Calculated properties

Cd3 Hg3 S2 Se4 in No. 156 / HSE / formation energy: -0.5 eV/atom
Hf1 Se4 Ta1 in No. 10 / r²SCAN / density of states within about 0.4 eV of the Fermi level: 0.366 states/eV per atom